Simulation summary

compound	method	remark	pKa value at 25 °C
dissociation of [CeF2(H2O)6]⁺ into [CeF2(OH)(H2O)3], 2 H2O and H⁺ in aqueous solution	r2SCAN-D4/SMD//B3LYP-D4 with 12 explicit outer waters	the same calculation in ωB97M-V/SMD missed its lab check; the method's mean absolute error on like measurements is 2.6 log units; Ce's f orbital was held fixed, which can move it by several kJ/mol	12.1